Relaxed structures from a DFT study of Al(N(CH3)2)(dmap) adsorbed on Al-terminated Ni2Al3(10-11)

They can include metastable forms and reference structures, such as a clean host or a free molecule. Learned potentials proposed many of the starting structures, and made any amorphous part.

A slab (Al97C7H18N2Ni48O), relaxed in rev-vdW-DF2 with the first 80 atoms held:
173
Lattice="14.4624 0 0 -5.5086 13.3723 0 0 0 27.5" pbc="T T F"
Al 3.022 0.398 6
Al 11.372 2.069 6
Al 5.26 3.741 6
Al -0.852 5.412 6
Al 7.498 7.084 6
Al 1.386 8.755 6
Al 9.737 10.427 6
Al 3.625 12.099 6
Al 5.679 1.039 6.107
Al 8.526 1.554 6.054
Al -0.432 2.711 6.107
Al 2.414 3.226 6.054
Al 7.918 4.382 6.107
Al 10.764 4.897 6.054
Al 1.806 6.054 6.107
Al 4.652 6.569 6.054
Al 10.156 7.725 6.107
Al -1.46 8.24 6.054
Al 4.044 9.397 6.107
Al 6.891 9.912 6.054
Al -2.068 11.068 6.107
Al 0.779 11.583 6.054
Al 6.283 12.74 6.107
Al -5.333 13.255 6.054
Ni 1.365 1.507 7.418
Ni 9.716 3.178 7.418
Ni 3.604 4.85 7.418
Ni -2.508 6.521 7.418
Ni 5.842 8.193 7.418
Ni -0.27 9.864 7.418
Ni 8.081 11.536 7.418
Ni 1.969 13.207 7.418
Ni 10.133 0.478 7.528
Ni 4.022 2.149 7.528
Ni 12.372 3.821 7.528
Ni 6.26 5.492 7.528
Ni 0.148 7.164 7.528
Ni 8.498 8.835 7.528
Ni 2.386 10.507 7.528
Ni -3.725 12.178 7.528
Al 5.819 0.945 8.839
Al -0.292 2.617 8.839
Al 8.058 4.288 8.839
Al 1.946 5.96 8.839
Al 10.296 7.631 8.839
Al 4.184 9.303 8.839
Al -1.928 10.974 8.839
Al 6.423 12.646 8.839
Al 2.973 0.43 8.892
Al 8.477 1.587 8.946
Al 11.324 2.102 8.892
Al 2.365 3.258 8.946
Al 5.212 3.773 8.892
Al 10.716 4.929 8.946
Al -0.9 5.445 8.892
Al 4.604 6.601 8.946
Al 7.45 7.116 8.892
Al -1.508 8.273 8.946
Al 1.338 8.788 8.892
Al 6.843 9.944 8.946
Al 9.689 10.459 8.892
Al 0.73 11.616 8.946
Al 3.577 12.131 8.892
Al -5.381 13.287 8.946
Ni 10.275 0.383 10.257
Ni 4.163 2.054 10.257
Ni 12.514 3.726 10.257
Ni 6.402 5.397 10.257
Ni 0.29 7.069 10.257
Ni 8.64 8.74 10.257
Ni 2.529 10.412 10.257
Ni -3.583 12.083 10.257
Ni 12.932 1.025 10.366
Ni 6.82 2.696 10.366
Ni 0.708 4.368 10.366
Ni 9.058 6.04 10.366
Ni 2.946 7.711 10.366
Ni -3.166 9.383 10.366
Ni 5.185 11.054 10.366
Ni -0.927 12.726 10.366
Al 8.613 1.498 11.64
Al 10.838 4.84 11.63
Al 0.856 11.547 11.64
Al -5.256 13.202 11.645
Al 5.77 0.972 11.729
Al -0.315 2.636 11.719
Al 2.498 3.19 11.657
Al 5.165 3.806 11.731
Al 8.031 4.309 11.715
Al 4.738 6.512 11.691
Al 10.252 7.654 11.72
Al -1.387 8.175 11.654
Al 1.279 8.843 11.7
Al 6.957 9.847 11.66
Al -1.966 11.005 11.71
Al 6.382 12.664 11.737
Al 2.933 0.464 11.777
Al 11.291 2.125 11.784
Al -0.953 5.459 11.765
Al 1.895 6.025 11.806
Al 7.404 7.144 11.757
Al 4.149 9.309 11.753
Al 9.643 10.483 11.771
Al 3.538 12.16 11.754
Ni 13.113 0.904 13.21
Ni 7 2.568 13.153
Ni 0.872 4.272 13.211
Ni 9.253 5.907 13.191
Ni -2.604 6.578 13.24
Ni -3.01 9.277 13.178
Ni -0.386 9.934 13.221
Ni 5.343 10.92 13.24
Ni -0.741 12.598 13.224
Ni 1.882 13.259 13.237
Ni 1.276 1.572 13.286
Ni 9.63 3.232 13.288
Ni 3.555 4.915 13.28
Ni 3.174 7.574 13.289
Ni 5.741 8.213 13.333
Ni 8 11.587 13.271
Al 1.301 8.648 14.328
Al 8.733 1.401 14.446
Al 2.633 3.09 14.448
Al 5.262 3.648 14.384
Al 11.09 4.693 14.4
Al 7.556 7.084 14.427
Al 7.133 9.739 14.437
Al 1.107 11.335 14.41
Al 3.645 12.136 14.434
Al -5.036 13.059 14.421
Al 3.072 0.432 14.487
Al 5.679 1.039 14.521
Al 11.36 2.013 14.5
Al -0.546 2.802 14.468
Al 7.815 4.435 14.465
Al -0.8 5.5 14.466
Al 10.126 7.746 14.499
Al -1.286 8.116 14.467
Al 9.736 10.388 14.488
Al -2.151 11.12 14.479
Al 6.248 12.759 14.508
Al 3.965 9.451 14.587
Al 1.83 5.97 14.705
Al 4.972 6.319 14.654
Al 3.003 7.312 16.505
O 3.775 9.028 16.459
N 4.696 6.389 16.756
H 3.668 4.536 16.959
H 5.993 8.059 17.011
H 5.449 4.422 17.118
H 4.992 11.41 17.061
C 4.563 5.043 17.349
H 6.752 6.471 17.303
H 0.853 9.268 17.313
H 2.669 10.576 17.262
C 5.826 7.06 17.431
C 3.507 9.917 17.565
H 0.198 7.657 17.676
C 4.716 10.768 17.91
C 0.825 8.469 18.068
H 5.58 10.139 18.172
N 2.195 7.949 18.316
H 4.481 5.108 18.45
H 5.637 7.15 18.519
C 3.106 9.04 18.753
H 4.484 11.425 18.764
H 1.526 6.04 18.914
H 0.399 8.862 19.008
H 4.008 8.566 19.171
C 2.124 6.867 19.323
H 3.134 6.502 19.547
H 2.634 9.647 19.547
H 1.656 7.234 20.251

A slab (Al97C7H18N2Ni48O), relaxed in rev-vdW-DF2 with the first 80 atoms held:
173
Lattice="14.4624 0 0 -5.5086 13.3723 0 0 0 27.5" pbc="T T F"
Al 3.022 0.398 6
Al 11.372 2.069 6
Al 5.26 3.741 6
Al -0.852 5.412 6
Al 7.498 7.084 6
Al 1.386 8.755 6
Al 9.737 10.427 6
Al 3.625 12.099 6
Al 5.679 1.039 6.107
Al 8.526 1.554 6.054
Al -0.432 2.711 6.107
Al 2.414 3.226 6.054
Al 7.918 4.382 6.107
Al 10.764 4.897 6.054
Al 1.806 6.054 6.107
Al 4.652 6.569 6.054
Al 10.156 7.725 6.107
Al -1.46 8.24 6.054
Al 4.044 9.397 6.107
Al 6.891 9.912 6.054
Al -2.068 11.068 6.107
Al 0.779 11.583 6.054
Al 6.283 12.74 6.107
Al -5.333 13.255 6.054
Ni 1.365 1.507 7.418
Ni 9.716 3.178 7.418
Ni 3.604 4.85 7.418
Ni -2.508 6.521 7.418
Ni 5.842 8.193 7.418
Ni -0.27 9.864 7.418
Ni 8.081 11.536 7.418
Ni 1.969 13.207 7.418
Ni 10.133 0.478 7.528
Ni 4.022 2.149 7.528
Ni 12.372 3.821 7.528
Ni 6.26 5.492 7.528
Ni 0.148 7.164 7.528
Ni 8.498 8.835 7.528
Ni 2.386 10.507 7.528
Ni -3.725 12.178 7.528
Al 5.819 0.945 8.839
Al -0.292 2.617 8.839
Al 8.058 4.288 8.839
Al 1.946 5.96 8.839
Al 10.296 7.631 8.839
Al 4.184 9.303 8.839
Al -1.928 10.974 8.839
Al 6.423 12.646 8.839
Al 2.973 0.43 8.892
Al 8.477 1.587 8.946
Al 11.324 2.102 8.892
Al 2.365 3.258 8.946
Al 5.212 3.773 8.892
Al 10.716 4.929 8.946
Al -0.9 5.445 8.892
Al 4.604 6.601 8.946
Al 7.45 7.116 8.892
Al -1.508 8.273 8.946
Al 1.338 8.788 8.892
Al 6.843 9.944 8.946
Al 9.689 10.459 8.892
Al 0.73 11.616 8.946
Al 3.577 12.131 8.892
Al -5.381 13.287 8.946
Ni 10.275 0.383 10.257
Ni 4.163 2.054 10.257
Ni 12.514 3.726 10.257
Ni 6.402 5.397 10.257
Ni 0.29 7.069 10.257
Ni 8.64 8.74 10.257
Ni 2.529 10.412 10.257
Ni -3.583 12.083 10.257
Ni 12.932 1.025 10.366
Ni 6.82 2.696 10.366
Ni 0.708 4.368 10.366
Ni 9.058 6.04 10.366
Ni 2.946 7.711 10.366
Ni -3.166 9.383 10.366
Ni 5.185 11.054 10.366
Ni -0.927 12.726 10.366
Al 2.497 3.166 11.632
Al 6.965 9.868 11.641
Al 0.855 11.524 11.649
Al -5.245 13.204 11.647
Al 5.8 0.959 11.716
Al 8.611 1.508 11.653
Al -0.328 2.647 11.725
Al 10.855 4.845 11.697
Al -0.958 5.48 11.723
Al 1.904 5.982 11.721
Al 4.731 6.508 11.653
Al 7.398 7.148 11.748
Al 10.277 7.644 11.74
Al -1.372 8.168 11.71
Al 4.156 9.328 11.709
Al -1.954 10.987 11.727
Al 6.387 12.665 11.715
Al 2.942 0.45 11.78
Al 11.279 2.13 11.757
Al 5.175 3.793 11.771
Al 8.014 4.324 11.759
Al 1.294 8.819 11.775
Al 9.65 10.496 11.761
Al 3.541 12.156 11.787
Ni 13.102 0.923 13.157
Ni 6.999 2.577 13.195
Ni 0.91 4.234 13.168
Ni 9.216 5.924 13.194
Ni 3.092 7.602 13.157
Ni -2.999 9.278 13.197
Ni 5.372 10.928 13.238
Ni -0.739 12.61 13.202
Ni 1.29 1.566 13.276
Ni 9.671 3.262 13.317
Ni 3.528 4.902 13.265
Ni -2.608 6.582 13.32
Ni 5.723 8.257 13.257
Ni -0.38 9.867 13.33
Ni 7.983 11.615 13.254
Ni 1.885 13.264 13.298
Al 8.813 1.392 14.433
Al 11.442 2.117 14.434
Al 2.73 3.027 14.414
Al -0.822 5.405 14.351
Al 7.405 6.965 14.426
Al 7.259 9.658 14.379
Al 1.07 11.353 14.41
Al 3.012 0.351 14.492
Al 5.578 1.12 14.463
Al -0.466 2.763 14.504
Al 5.33 3.805 14.478
Al 1.768 6.053 14.499
Al 4.799 6.461 14.474
Al 9.921 7.886 14.48
Al 1.33 8.646 14.476
Al 3.912 9.447 14.458
Al 9.784 10.533 14.458
Al -2.105 11.109 14.472
Al 3.654 12.101 14.502
Al 6.221 12.816 14.475
Al -5.144 13.141 14.458
Al 7.923 4.367 14.564
Al 10.952 4.807 14.655
Al -1.357 8.097 14.713
O 11.026 5.275 16.549
Al 10.979 7.142 16.577
N -1.712 7.932 16.808
H -2.555 9.879 17.021
H -0.696 6.082 17.108
H 11.214 2.576 17.186
H -0.772 9.817 17.163
H 9.438 4.273 17.429
H 8.325 6.173 17.379
H 0.304 7.522 17.401
C -1.71 9.286 17.409
C -0.711 7.104 17.516
C 10.48 4.556 17.68
H 8.274 7.881 17.853
C 11.282 3.309 18.002
H 12.345 3.557 18.149
C 8.58 6.88 18.182
N 10.046 6.877 18.436
H -1.786 9.24 18.51
H -0.944 7.055 18.598
H 10.892 2.834 18.916
C 10.503 5.527 18.859
H 8.041 6.601 19.105
H 10.092 8.882 19.101
H 11.542 5.629 19.215
C 10.354 7.883 19.475
H 9.884 5.151 19.693
H -3.038 7.854 19.714
H 9.775 7.678 20.392

A slab (Al97C7H18N2Ni48O), relaxed in rev-vdW-DF2 with the first 80 atoms held:
173
Lattice="14.4624 0 0 -5.5086 13.3723 0 0 0 27.5" pbc="T T F"
Al 3.022 0.398 6
Al 11.372 2.069 6
Al 5.26 3.741 6
Al -0.852 5.412 6
Al 7.498 7.084 6
Al 1.386 8.755 6
Al 9.737 10.427 6
Al 3.625 12.099 6
Al 5.679 1.039 6.107
Al 8.526 1.554 6.054
Al -0.432 2.711 6.107
Al 2.414 3.226 6.054
Al 7.918 4.382 6.107
Al 10.764 4.897 6.054
Al 1.806 6.054 6.107
Al 4.652 6.569 6.054
Al 10.156 7.725 6.107
Al -1.46 8.24 6.054
Al 4.044 9.397 6.107
Al 6.891 9.912 6.054
Al -2.068 11.068 6.107
Al 0.779 11.583 6.054
Al 6.283 12.74 6.107
Al -5.333 13.255 6.054
Ni 1.365 1.507 7.418
Ni 9.716 3.178 7.418
Ni 3.604 4.85 7.418
Ni -2.508 6.521 7.418
Ni 5.842 8.193 7.418
Ni -0.27 9.864 7.418
Ni 8.081 11.536 7.418
Ni 1.969 13.207 7.418
Ni 10.133 0.478 7.528
Ni 4.022 2.149 7.528
Ni 12.372 3.821 7.528
Ni 6.26 5.492 7.528
Ni 0.148 7.164 7.528
Ni 8.498 8.835 7.528
Ni 2.386 10.507 7.528
Ni -3.725 12.178 7.528
Al 5.819 0.945 8.839
Al -0.292 2.617 8.839
Al 8.058 4.288 8.839
Al 1.946 5.96 8.839
Al 10.296 7.631 8.839
Al 4.184 9.303 8.839
Al -1.928 10.974 8.839
Al 6.423 12.646 8.839
Al 2.973 0.43 8.892
Al 8.477 1.587 8.946
Al 11.324 2.102 8.892
Al 2.365 3.258 8.946
Al 5.212 3.773 8.892
Al 10.716 4.929 8.946
Al -0.9 5.445 8.892
Al 4.604 6.601 8.946
Al 7.45 7.116 8.892
Al -1.508 8.273 8.946
Al 1.338 8.788 8.892
Al 6.843 9.944 8.946
Al 9.689 10.459 8.892
Al 0.73 11.616 8.946
Al 3.577 12.131 8.892
Al -5.381 13.287 8.946
Ni 10.275 0.383 10.257
Ni 4.163 2.054 10.257
Ni 12.514 3.726 10.257
Ni 6.402 5.397 10.257
Ni 0.29 7.069 10.257
Ni 8.64 8.74 10.257
Ni 2.529 10.412 10.257
Ni -3.583 12.083 10.257
Ni 12.932 1.025 10.366
Ni 6.82 2.696 10.366
Ni 0.708 4.368 10.366
Ni 9.058 6.04 10.366
Ni 2.946 7.711 10.366
Ni -3.166 9.383 10.366
Ni 5.185 11.054 10.366
Ni -0.927 12.726 10.366
Al 8.609 1.503 11.643
Al 2.49 3.164 11.643
Al 10.857 4.866 11.641
Al 4.737 6.506 11.642
Al 6.974 9.863 11.64
Al -5.249 13.196 11.636
Al 5.798 0.966 11.713
Al -0.323 2.634 11.725
Al 8.011 4.324 11.745
Al 1.924 5.968 11.702
Al 7.405 7.149 11.739
Al 10.277 7.656 11.746
Al -1.38 8.171 11.692
Al 1.287 8.825 11.738
Al 4.15 9.335 11.718
Al -1.949 10.975 11.711
Al 0.864 11.531 11.655
Al 6.396 12.657 11.71
Al 2.938 0.45 11.78
Al 11.293 2.122 11.774
Al 5.169 3.792 11.774
Al -0.938 5.465 11.839
Al 9.659 10.489 11.772
Al 3.541 12.159 11.776
Ni 3.128 7.606 13.137
Ni 13.113 0.883 13.164
Ni 7.003 2.583 13.205
Ni 9.636 3.214 13.23
Ni 0.886 4.237 13.208
Ni 9.233 5.935 13.181
Ni 5.751 8.242 13.238
Ni 5.368 10.925 13.214
Ni -0.759 12.629 13.178
Ni 1.289 1.561 13.274
Ni 3.515 4.91 13.276
Ni -2.569 6.631 13.327
Ni -2.989 9.239 13.281
Ni -0.358 9.926 13.285
Ni 7.99 11.583 13.257
Ni 1.885 13.269 13.289
Al 8.819 1.372 14.437
Al 2.708 3.044 14.424
Al 11.011 4.705 14.389
Al 1.721 6.143 14.436
Al 7.448 6.995 14.408
Al 1.448 8.783 14.401
Al 7.191 9.68 14.411
Al -2.151 11.143 14.437
Al -5.077 13.072 14.423
Al 3.033 0.388 14.501
Al 5.59 1.119 14.466
Al 11.421 2.063 14.483
Al -0.48 2.696 14.511
Al 5.33 3.805 14.479
Al 4.833 6.449 14.461
Al 4.017 9.407 14.506
Al 9.737 10.413 14.462
Al 0.993 11.439 14.455
Al 3.624 12.053 14.484
Al 6.215 12.785 14.47
Al 7.951 4.378 14.55
Al -0.804 5.335 14.624
Al 10.055 7.716 14.615
Al -1.158 8.146 14.633
Al -2.336 6.393 16.399
O 10.453 7.234 16.438
N -1.33 8.05 16.731
H -2.96 9.419 16.852
H 0.46 6.96 17.105
H 8.124 8.498 17.159
H 0.652 8.735 17.163
H -1.353 10.138 17.151
H 10.092 4.28 17.266
H 8.896 6.149 17.263
C -1.981 9.24 17.311
C -0.027 7.897 17.41
H 11.688 3.547 17.537
C 9.589 6.961 17.564
C 10.927 4.207 17.977
C 8.782 8.178 17.979
N 11.523 5.548 18.216
H 9.443 9.019 18.242
H -2.112 9.127 18.406
H -0.164 7.898 18.509
H -1.043 4.782 18.726
C 10.495 6.502 18.709
H 8.154 7.932 18.849
H 10.563 3.787 18.931
H 11.027 7.377 19.116
C -1.825 5.407 19.18
H -1.407 6.394 19.412
H 9.9 6.049 19.523
H 12.284 4.933 20.111

A slab (Al97C7H18N2Ni48O), relaxed in rev-vdW-DF2 with the first 80 atoms held:
173
Lattice="14.4624 0 0 -5.5086 13.3723 0 0 0 27.5" pbc="T T F"
Al 3.022 0.398 6
Al 11.372 2.069 6
Al 5.26 3.741 6
Al -0.852 5.412 6
Al 7.498 7.084 6
Al 1.386 8.755 6
Al 9.737 10.427 6
Al 3.625 12.099 6
Al 5.679 1.039 6.107
Al 8.526 1.554 6.054
Al -0.432 2.711 6.107
Al 2.414 3.226 6.054
Al 7.918 4.382 6.107
Al 10.764 4.897 6.054
Al 1.806 6.054 6.107
Al 4.652 6.569 6.054
Al 10.156 7.725 6.107
Al -1.46 8.24 6.054
Al 4.044 9.397 6.107
Al 6.891 9.912 6.054
Al -2.068 11.068 6.107
Al 0.779 11.583 6.054
Al 6.283 12.74 6.107
Al -5.333 13.255 6.054
Ni 1.365 1.507 7.418
Ni 9.716 3.178 7.418
Ni 3.604 4.85 7.418
Ni -2.508 6.521 7.418
Ni 5.842 8.193 7.418
Ni -0.27 9.864 7.418
Ni 8.081 11.536 7.418
Ni 1.969 13.207 7.418
Ni 10.133 0.478 7.528
Ni 4.022 2.149 7.528
Ni 12.372 3.821 7.528
Ni 6.26 5.492 7.528
Ni 0.148 7.164 7.528
Ni 8.498 8.835 7.528
Ni 2.386 10.507 7.528
Ni -3.725 12.178 7.528
Al 5.819 0.945 8.839
Al -0.292 2.617 8.839
Al 8.058 4.288 8.839
Al 1.946 5.96 8.839
Al 10.296 7.631 8.839
Al 4.184 9.303 8.839
Al -1.928 10.974 8.839
Al 6.423 12.646 8.839
Al 2.973 0.43 8.892
Al 8.477 1.587 8.946
Al 11.324 2.102 8.892
Al 2.365 3.258 8.946
Al 5.212 3.773 8.892
Al 10.716 4.929 8.946
Al -0.9 5.445 8.892
Al 4.604 6.601 8.946
Al 7.45 7.116 8.892
Al -1.508 8.273 8.946
Al 1.338 8.788 8.892
Al 6.843 9.944 8.946
Al 9.689 10.459 8.892
Al 0.73 11.616 8.946
Al 3.577 12.131 8.892
Al -5.381 13.287 8.946
Ni 10.275 0.383 10.257
Ni 4.163 2.054 10.257
Ni 12.514 3.726 10.257
Ni 6.402 5.397 10.257
Ni 0.29 7.069 10.257
Ni 8.64 8.74 10.257
Ni 2.529 10.412 10.257
Ni -3.583 12.083 10.257
Ni 12.932 1.025 10.366
Ni 6.82 2.696 10.366
Ni 0.708 4.368 10.366
Ni 9.058 6.04 10.366
Ni 2.946 7.711 10.366
Ni -3.166 9.383 10.366
Ni 5.185 11.054 10.366
Ni -0.927 12.726 10.366
Al 8.61 1.495 11.633
Al 10.845 4.839 11.649
Al -1.385 8.192 11.643
Al 6.966 9.853 11.649
Al 0.864 11.534 11.647
Al 5.786 0.973 11.721
Al -0.33 2.647 11.747
Al 2.504 3.172 11.69
Al 5.153 3.808 11.721
Al 8.015 4.312 11.724
Al 1.925 5.976 11.74
Al 4.741 6.498 11.71
Al 10.27 7.654 11.709
Al 4.158 9.317 11.727
Al -1.963 10.993 11.715
Al 6.402 12.66 11.718
Al -5.246 13.208 11.653
Al 2.934 0.456 11.773
Al 11.289 2.123 11.77
Al -0.949 5.471 11.764
Al 7.408 7.147 11.775
Al 1.298 8.825 11.759
Al 9.653 10.483 11.785
Al 3.542 12.152 11.78
Ni 13.11 0.904 13.192
Ni 7.019 2.564 13.167
Ni 0.867 4.254 13.184
Ni 9.211 5.927 13.162
Ni 3.113 7.61 13.194
Ni -2.979 9.255 13.236
Ni 5.372 10.938 13.204
Ni -0.76 12.624 13.163
Ni 1.318 1.586 13.313
Ni 9.643 3.227 13.262
Ni 3.51 4.916 13.311
Ni -2.623 6.584 13.261
Ni 5.731 8.198 13.333
Ni -0.367 9.942 13.251
Ni 7.997 11.589 13.297
Ni 1.887 13.27 13.279
Al 5.31 3.766 14.349
Al 8.825 1.364 14.42
Al -1.1 7.994 14.386
Al 7.185 9.677 14.411
Al -5.055 13.093 14.434
Al 3.076 0.424 14.474
Al 5.619 1.109 14.493
Al 11.429 2.111 14.478
Al -0.445 2.712 14.53
Al 7.898 4.374 14.506
Al 10.936 4.773 14.46
Al -0.926 5.311 14.46
Al 1.588 6.207 14.486
Al 7.437 6.965 14.472
Al 10.023 7.774 14.457
Al 1.429 8.855 14.454
Al 4.002 9.443 14.473
Al 9.767 10.429 14.499
Al -2.126 11.136 14.476
Al 0.972 11.465 14.454
Al 3.618 12.061 14.491
Al 6.192 12.81 14.47
Al 2.629 3.12 14.612
Al 4.741 6.443 14.72
O 2.651 3.565 16.492
Al 2.648 5.423 16.569
N 4.392 6.254 16.817
H 1.284 2.108 17.024
H 3.454 8.156 17.022
H 5.492 4.452 17.115
H 5.228 8.172 17.251
H 6.436 5.936 17.366
C 4.305 7.594 17.441
C 1.95 2.839 17.527
H 0.162 4.012 17.544
C 5.443 5.477 17.513
H 0.009 6.25 17.624
H 3.417 1.289 17.758
C 1.02 3.846 18.218
C 2.941 2.062 18.38
N 1.667 5.184 18.413
C 0.612 6.226 18.543
H 4.179 7.522 18.537
H 5.239 5.434 18.599
H 1.087 7.208 18.672
H 3.743 2.698 18.779
H 2.427 1.566 19.218
H 0.638 3.466 19.182
H -0.029 6.011 19.414
H 3.326 4.482 19.546
C 2.51 5.206 19.631
H 2.934 6.209 19.76
H 1.902 4.958 20.518
